DFT results

formula	space group	functional	ΔH<sub>f</sub> [eV/atom]
Ti<sub>5</sub>NaO<sub>4</sub>	P6<sub>3</sub>/mmc	r2SCAN+rVV10	-2.29